ordered GeSe0.25S0.75 (P-1, #2), Bi replacing Se (Bi_{Se}), ordered structure, atoms exchanged with the bulk elements
functional: rev-vdW-DF2 with HSE06 band edges
remark: not checked against measurements
ΔHf (EF = E_VBM + Eg/2): 1.81 eV
favoured charge state with the Fermi energy at the middle of the band gap: -1 e

HfZrO4 (Cmmm), Sr on Zr's site, with the pure elements as reservoirs
functional: rev-vdW-DF2 with HSE06 band edges
remark: not checked against measurements
ΔHf (EF = E_VBM + Eg/2): 3.99 eV
favoured charge state with the Fermi energy at the middle of the band gap: -2 e

ordered AlSb0.75As0.25 (P-43m, #215), I replacing Sb (I_{Sb}), ordered structure, atoms exchanged with the bulk elements
functional: rev-vdW-DF2 with HSE06 band edges
remark: not checked against measurements
ΔHf (EF = E_VBM + Eg/2): 1.11 eV
favoured charge state with the Fermi energy at the middle of the band gap: 2 e

GaP, Sr replacing Ga (Sr_{Ga}), Δμi = 0 for all elements, relative to the elemental phases
functional: rev-vdW-DF2 with HSE06 band edges
remark: not converged with the cell's size; not checked against measurements
ΔHf (EF = E_VBM + Eg/2): 1.27 eV
favoured charge state with the Fermi energy at the middle of the band gap: -1 e

tetragonal BaTiO3 (P4mm), Pt on Ti's site, with the pure elements as reservoirs
functional: r2SCAN with HSE06 band edges
remark: the perfect host is probably unstable at 0 K; not checked against measurements
ΔHf (EF = E_VBM + Eg/2): 8.47 eV
favoured charge state with the Fermi energy at the middle of the band gap: 0.00 e

HfSiO4 (I41/amd, #141), Pb replacing Hf (Pb_{Hf}), Δμi = 0 for all elements, relative to the elemental phases
functional: HSE06
remark: a hybrid suits this metal reservoir poorly; not checked against measurements
ΔHf (EF = E_VBM + Eg/2): 9.66 eV
favoured charge state with the Fermi energy at the middle of the band gap: 0.00 e
formation energy at the VBM for charge state 0: 9.66 eV
formation energy at the VBM for charge state -1: 13.31 eV
formation energy at the VBM for charge state -2: 17.04 eV

Aurivillius-phase SrBi2Ta2O9 (Cmc21), As on O's site, on the 8b site with 1 Ta neighbours at a mean 1.89 Å, with the pure elements as reservoirs
functional: rev-vdW-DF2 with HSE06 band edges
remark: an unsure finite-size correction; not checked against measurements
ΔHf (EF = E_VBM + Eg/2): 0.78 eV
favoured charge state with the Fermi energy at the middle of the band gap: 7 e

zinc blende BP, interstitial Au atom (Au_{i}), Δμi = 0 for all elements, relative to the elemental phases
functional: HSE06
remark: a lower state may be missing; not checked against measurements
ΔHf (EF = E_VBM + Eg/2): 8.82 eV
favoured charge state with the Fermi energy at the middle of the band gap: 1 e
formation energy at the VBM for charge state +1: 7.84 eV
formation energy at the VBM for charge state 0: 9.29 eV

rock salt PbSe (Fm-3m, #225), Al replacing Pb (Al_{Pb}), Δμi = 0 for all elements, relative to the elemental phases
functional: r2SCAN+rVV10 with HSE06 band edges
remark: not checked against measurements
ΔHf (EF = E_VBM + Eg/2): 0.03 eV
favoured charge state with the Fermi energy at the middle of the band gap: 1 e

BiSbTe3 (P2/m, #10), Rh replacing Bi (Rh_{Bi}), ordered structure, atoms exchanged with the bulk elements
functional: r2SCAN+rVV10 with HSE06 band edges
remark: an unsure finite-size correction; not checked against measurements
ΔHf (EF = E_VBM + Eg/2): 0.27 eV
favoured charge state with the Fermi energy at the middle of the band gap: 0.00 e

stibnite Sb2S3 (Pnma, #62), In replacing Sb (In_{Sb}), 4c Wyckoff site, 5 S neighbors at an average of 2.70 Å, chemical potentials referenced to the elemental phases (Δμi = 0)
functional: r2SCAN+rVV10 with HSE06 band edges
remark: not checked against measurements
ΔHf (EF = E_VBM + Eg/2): -0.58 eV
favoured charge state with the Fermi energy at the middle of the band gap: 0.00 e

As2Se3 (C2/m), Pb on As's site, on the 4i site with 3 Se neighbours at a mean 2.47 Å, with the pure elements as reservoirs
functional: rev-vdW-DF2 with HSE06 band edges
remark: not checked against measurements
ΔHf (EF = E_VBM + Eg/2): -0.47 eV
favoured charge state with the Fermi energy at the middle of the band gap: -1 e